Calculated properties

Ti(CH3)Cl3→SiHCl3→H2 thermal ALD of TiSi2 on Si/Ti-terminated C54 TiSi2(131) (a < b < c), doses: 10 Pa for 2 s then 100 Pa for 10 s then 100 Pa for 10 s, with 5 s purges by a mean-field microkinetic model on rev-vdW-DF2 (worse than guessing on published processes) (remark: this model missed its lab check; growth from the precursor alone may be false; the model has no sink for the precursor's carbon, so any that stays limits growth; some by-products' volatility is assumed; saturation is unsure, as dense layers rebuild the surface; by-products leave only because the model's crowding weakens their binding; self-limited growth) => net Si growth per cycle (300 °C) 1.2 atoms/nm², net Ti growth per cycle (300 °C) 0.61 atoms/nm²
thermal atomic layer deposition of Ti5Si3 from TiCl4, followed by SiCl4 and then H2, on the mixed Si/Ti-terminated Ti5Si3(0001) surface, doses: 10 Pa for 2 s then 100 Pa for 10 s then 100 Pa for 10 s, with 5 s purges by a mean-field microkinetic model on RPBE//rev-vdW-DF2 (worse than guessing on published processes) (remark: this model missed its lab check; some by-products' volatility is assumed; etching; that may be false, as this functional puts deposition too far uphill) => net Si growth per cycle (300 °C) -2.6 atoms/nm², net Ti growth per cycle (300 °C) -4.3 atoms/nm²
thermal ALD of TiSi on Si-terminated TiSi(210) (axes b < c < a) from Ti(N(CH3)2)4, then SiH4, then H2, doses: 10 Pa for 2 s then 100 Pa for 10 s then 100 Pa for 10 s, with 5 s purges by a mean-field microkinetic model on r²SCAN+rVV10//rev-vdW-DF2 (worse than guessing on published processes) (remark: this model missed its lab check; growth from the precursor alone may be false; the model has no sink for the precursor's carbon, so any that stays limits growth; saturation is unsure, as dense layers rebuild the surface; self-limited growth, off the film's composition; the precursor alone deposits more if its residues can form a compound) => net Si growth per cycle (400 °C) 10 atoms/nm², net Ti growth per cycle (400 °C) 5.1 atoms/nm²
thermal ALD of ZrSi2 on Si-terminated ZrSi2(021) (axes c < a < b) from ZrCp2Cl2, then Si2Cl6, then H2, doses: 10 Pa for 2 s then 100 Pa for 10 s then 100 Pa for 10 s, with 5 s purges by a mean-field microkinetic model on r²SCAN+rVV10//rev-vdW-DF2 (worse than guessing on published processes) (remark: this model missed its lab check; the model has no sink for the precursor's carbon, so any that stays limits growth; some by-products' volatility is assumed; no growth of ZrSi2, with solid SiC favoured; that may be false, as this functional puts deposition too far uphill) => net Si growth per cycle (100 °C) 0.00 atoms/nm², net Zr growth per cycle (100 °C) 0.00 atoms/nm², net Si growth per cycle (200 °C) 0.00 atoms/nm², net Zr growth per cycle (200 °C) 0.00 atoms/nm², net Si growth per cycle (300 °C) 0.00 atoms/nm², net Zr growth per cycle (300 °C) 0.00 atoms/nm²